A neutral Ir interstitial in Ir3RhSi4 in #6 (32 atoms per supercell, pure elements as reference) was studied in PBEsol (remark: doubtful: a label or description may not fit the structure that was computed), where its defect formation enthalpy ΔH_f equals 3.14 eV.
AlFe2Pt3 in #65 was studied in PET-OMat-S (machine-learned potential) (remark: without LO-TO splitting), where its highest phonon wavenumber at q = 0 (without LO–TO splitting) equals 320 cm⁻¹.
Within r2SCAN, a (101)-oriented AuNi2Zr2 surface in #127 (10.4 Å thin film) is found to have an E_vac − E_F of 3.47 eV.
CuSbSe in #31 was studied in vdW-DF-cx, where its electronic density of states near the Fermi level (within about 0.2 eV) equals 0.331 states/eV per atom.
Within HSE06, a (001)-oriented N2WY surface in #62 (15.6 Å thin film) is found to have a calculated energy band gap of 0.00 eV.
A neutral Mg vacancy (11-fold site) in BaMg6Ag4 in P-6m2 (33-atom cell, from the pure elements) was studied in r2SCAN+SOC (remark: doubtful: it includes the strain energy of another functional's geometry), where its defect formation enthalpy ΔH_f equals 1.26 eV.
AlSZr3 in #63 was studied in vdW-DF-cx, where its electronic density of states near the Fermi level (within about 0.4 eV) equals 0.699 states/eV per atom.
A neutral Mg interstitial in ordered Mg0.2Cd0.4Zn0.4O in #8 (30 atoms per supercell, pure elements as reference) was studied in PET-OMat-S (machine-learned potential), where its defect formation enthalpy ΔH_f equals 0.03 eV.
A substitutional Sb impurity at the As site (6-fold site) in As2CaSrZn in #36 (on 1 of 12 sublattice sites) was studied in r2SCAN+SOC, where its calculated widest band gap in the vicinity of the Fermi level equals 0.953 eV and its calculated HOMO-LUMO energy gap ΔE_HL equals 0.953 eV.
A sheet of CdSn5O6 in Pm (2 layers) was studied in r2SCAN+D3(BJ), where its calculated E_g (direct) equals 0.755 eV.
a (11-20)-oriented AgCu2Ni surface in #166 (6.6 Å thin film) was studied in LDA (remark: doubtful: it includes the strain energy of another functional's geometry), where its surface energy γ equals 2.11 J m⁻².
Within HSE06, neutral Se on the Mg site in MgSe2 in #58 (supercell size: 24 atoms) is found to have a calculated widest band gap in the vicinity of the Fermi level of 0.908 eV and a calculated HOMO-LUMO energy gap ΔE_HL of 0.908 eV.
a (110)-oriented AlGa2N3 surface in #20 (12.7 Å thin film) was studied in mBEEF, where its E_vac − E_VBM equals 6.00 eV.
Within PBEsol, a (010) film of RuTa (~10 Å thick, outermost Ru replaced by Co) is found to have an E_vac − E_F of 5.02 eV.
The (110) surface of HgZnTe2 in I-42d (11.1 Å film) was studied in HSE06, where its surface energy γ equals 0.20 J m⁻².
A (11-20) film of IrKS2 (~11 Å thick, indexed on the ordered crystal's axes, outermost K replaced by Cs) was studied in sX-LDA, where its E_vac − E_VBM equals 3.43 eV.
Within PBEsol, a (110)-oriented ordered Hf0.5Ti1.5Pd surface in #99 (6.6 Å thin film) is found to have a surface energy γ of 2.16 J m⁻².
Within MACE-MPA-0 (machine-learned potential), BrIOY2 in #12 (remark: doubtful: it includes the strain energy of another functional's geometry) is found to have a mixing enthalpy with respect to C2/m Y2OBr2 and C2/m Y2OI2 of 4.165 meV/atom.
Within HSE12s, CS4Se3Y8 in #166 is found to have an electronic density of states near the Fermi level (within about 0.4 eV) of 0.305 states/eV per atom.
A sheet of Se2Te in #12 (thickness of 4 layers) was studied in LDA, where its m_h* (harmonic average over directions) equals 0.240 m_e.
A sheet of MnS2 was studied in r2SCAN+rVV10, where its EA equals 5.44 eV.
Within PBEsol, AsBa3La3P2Se3 in #8 (remark: doubtful) is found to have a static k value of 24.1.
Within r2SCAN+SOC, a (101)-oriented Ga4LaTi2 surface in #139 (12.7 Å thin film) (remark: doubtful: it includes the strain energy of another functional's geometry) is found to have a surface energy γ of 1.30 J m⁻².
Within PBEsol, a (100)-oriented CuSrZn3 surface in #63 (12.0 Å thin film) is found to have an electronic density of states near the Fermi level (within about 0.2 eV) of 0.653 states/eV per atom.
Within revTPSS, a neutral Li interstitial in Ga3AsSb2 in Pmm2 (24-atom cell, from the pure elements) (remark: doubtful: it includes the strain energy of another functional's geometry) is found to have a defect formation enthalpy ΔH_f of -0.28 eV.
Within r2SCAN, a substitutional Cd impurity at the In site in ordered BaIn0.5Ga1.5Ge2 in #115 (on 1 of 4 sublattice sites) (remark: doubtful) is found to have an energy of substitution of -0.16 eV.
Within HSE12s, a substitutional Ni impurity at the Pt site in AlMo5PtRu in #25 (on 1 of 4 sublattice sites) is found to have an electronic density of states near the Fermi level (within about 0.4 eV) of 0.455 states/eV per atom.
CdCuY in #189 was studied in PET-MAD-S 1.6 (machine-learned potential), where its cell volume per atom equals 20.7 A^3/atom.
Within PBEsol, neutral In on the Al site in Al2InN6Sc3 in #164 (supercell size: 48 atoms) is found to have a calculated widest band gap in the vicinity of the Fermi level of 1.172 eV and a calculated HOMO-LUMO energy gap ΔE_HL of 1.172 eV.
A substitutional Ca impurity at the Ba site in Ba2Cu6P3 in #189 (on 1 of 6 sublattice sites) was studied in PBEsol, where its energy of substitution equals 0.11 eV.
A substitutional Ni impurity at the Ta site in wolframite-type GaO4Ta (on 1 of 4 sublattice sites) was studied in r2SCAN+rVV10, where its energy of substitution equals 10.40 eV.
Within r2SCAN+D3(BJ), HfS6VZr in #146 is found to have a cell parameter a of 6.133 Å, a c of 17.30 Å, a theoretical density of 4.536 g/cc, a mean nearest-neighbour (NN) spacing of 2.441 Å and a mean interlayer distance of 5.765 Å.